First-principles data

PBE predicts that ordered Hg0.25Zn0.75S in No. 156 (biaxially strained by +0.75% in the ordered crystal's own (0001) plane) has an a-axis length of 3.958 angstrom and a lattice parameter c of 12.95 angstrom.

PBE gives a neutral H interstitial in B2 ZrRu in Pm-3m (32-atom cell) a DOS near EF (about ±0.4 eV) of 0.391 states/eV per atom.

PBEsol gives the (100) surface of HfSiO in P4/nmm (6.5 Å film) a work function φ of 4.21 eV.

PBEsol predicts that the (100) surface of Zr5CN4 in C2/m (18.7 Å film) has a mean nearest-neighbour distance of 2.217 angstrom, a slab thickness between the outermost nuclei of 17.40 angstrom and a separation of the closest pair of atoms of 2.043 angstrom.

GFN1-xTB (tight binding) predicts that a substitutional Ga impurity at the Si site (GaSi) (site 3 of 3) in ordered Ge0.25Si0.75 in No. 51 (on 1 of 24 sublattice sites) has a calculated energy gap between occupied and unoccupied states of 0.000 eV.

PBEsol gives a (11-20)-oriented surface of Ni3Ge2 in No. 187 (5.8 Å thick layer) a specific surface energy of 1.50 J/m^2.

mBJ gives tetragonal SrHfO3 in No. 140 a calculated energy gap of 5.66 eV. Experiment gives SrHfO3 (cubic perovskite, Pm-3m) a band gap of 6.1 eV.

PBEsol predicts that a (11-20)-oriented surface of ordered Mg0.5Cd0.5Se in No. 166 (7.9 Å thick layer) has a CBM depth below vacuum of 4.52 eV.

r²SCAN predicts that a (010)-oriented surface of Cu2Al3 in No. 12 (8.7 Å thick layer) has a calculated energy gap of 0.00 eV.

PBE predicts that a (110)-oriented surface of rutile-type SiO2 (9.0 Å thick layer) has a mean nearest-neighbour distance of 1.746 angstrom, a slab thickness between the outermost nuclei of 8.319 angstrom and a separation of the closest pair of atoms of 1.682 angstrom.

PBE predicts that hexagonal GdCl3 has a maximum atom-resolved spin moment of 6.782 μB.

AM05 gives ordered Sr0.5Ca0.5 in No. 123 a volume of 47.5 A^3/atom.

PBE predicts that Ag5Bi in No. 155 has a volume of 20.0 A^3/atom.

PBE predicts that LaSbO4 in No. 60 (remark: doubtful: it includes the strain energy of another functional's geometry) has a formation energy per atom of -2.10 eV per atom.

PBEsol gives the (001) surface of FeB in Pnma (5.9 Å film) a DOS near EF (about ±0.2 eV) of 0.609 states/eV per atom, a spin polarization near the Fermi level of -51.36 % and a maximum atom-resolved spin moment of 1.894 μB.

PBE predicts that a (10-10)-oriented surface of C14 SrMg2 in No. 194 (11.1 Å thick layer) has a DOS near EF (about ±0.2 eV) of 0.901 states/eV per atom.